First-principles data

## FeK2NiO4 (I-4), start: HSE06
G₀W₀@HSE06 results
HSE06+G0W0 band gap: 3.40 eV
minimum direct quasiparticle gap within a single spin channel (G_0W_0, HSE06 starting point): 3.52 eV
energy separation between spin-up and spin-down conduction band minima from one-shot GW on HSE06: 1.50 eV
valence band edge spin splitting (HSE06+G0W0): 0.68 eV

## chromium antimonate (I4_1md), start: HSE06
G₀W₀@HSE06 results
HSE06+G0W0 band gap: 3.30 eV
minimum direct quasiparticle gap within a single spin channel (G_0W_0, HSE06 starting point): 3.93 eV
energy separation between spin-up and spin-down conduction band minima from one-shot GW on HSE06: 0.00 eV
valence band edge spin splitting (HSE06+G0W0): 0.00 eV

## F3InNi (Pm-3m), start: HSE06
G₀W₀@HSE06 results
HSE06+G0W0 band gap: 5.31 eV
minimum direct quasiparticle gap within a single spin channel (G_0W_0, HSE06 starting point): 5.31 eV
energy separation between spin-up and spin-down conduction band minima from one-shot GW on HSE06: 0.00 eV
valence band edge spin splitting (HSE06+G0W0): 0.00 eV

## CdMnO2 (I-42d), start: HSE06
G₀W₀@HSE06 results
HSE06+G0W0 band gap: 1.59 eV
minimum direct quasiparticle gap within a single spin channel (G_0W_0, HSE06 starting point): 1.64 eV
energy separation between spin-up and spin-down conduction band minima from one-shot GW on HSE06: 0.00 eV
valence band edge spin splitting (HSE06+G0W0): 0.00 eV

## Mn2O6RuTi (P1), start: HSE06
G₀W₀@HSE06 results
HSE06+G0W0 band gap: 1.47 eV
minimum direct quasiparticle gap within a single spin channel (G_0W_0, HSE06 starting point): 1.60 eV
energy separation between spin-up and spin-down conduction band minima from one-shot GW on HSE06: 1.44 eV
valence band edge spin splitting (HSE06+G0W0): 1.01 eV

## LiNbO3-type manganese metastannate, start: HSE06
G₀W₀@HSE06 results
HSE06+G0W0 band gap: 2.96 eV
minimum direct quasiparticle gap within a single spin channel (G_0W_0, HSE06 starting point): 3.07 eV
energy separation between spin-up and spin-down conduction band minima from one-shot GW on HSE06: 0.00 eV
valence band edge spin splitting (HSE06+G0W0): 0.00 eV

## ferrous chromate (I-4), start: HSE06
G₀W₀@HSE06 results
HSE06+G0W0 band gap: 2.02 eV
minimum direct quasiparticle gap within a single spin channel (G_0W_0, HSE06 starting point): 2.02 eV
energy separation between spin-up and spin-down conduction band minima from one-shot GW on HSE06: 1.33 eV
valence band edge spin splitting (HSE06+G0W0): 1.94 eV

## lanthanum cobalt manganese oxide (R-3), start: HSE06
G₀W₀@HSE06 results
HSE06+G0W0 band gap: 2.63 eV
minimum direct quasiparticle gap within a single spin channel (G_0W_0, HSE06 starting point): 3.34 eV
energy separation between spin-up and spin-down conduction band minima from one-shot GW on HSE06: 0.42 eV
valence band edge spin splitting (HSE06+G0W0): 0.33 eV